Ba2TiRuO6 (P4/mmm), neutral Ru vacancy, 40-atom cell, from the pure elements | r²SCAN-L (remark: doubtful: it includes the strain energy of another functional's geometry) | defect formation enthalpy ΔHf: 3.1 eV
Br6 Na1 Rb2 Rh1(11-20) surface (P-3m1), t_film = 11.0 Å | HSE06 | calculated band-gap energy: 2.9 eV
C2 Ga1 O2 Sc1 Y2 (P2/m) | PBEsol | CBM effective mass: 0.33 m0
Nb1 P3 Ta2(10-10) surface (R32), t_film = 8.2 Å | r²SCAN+SOC (remark: doubtful: the average over energy may be far from the value at the Fermi level itself, and can even change the other way) | density of states within about 0.2 eV of the Fermi energy: 0.439 states/eV per atom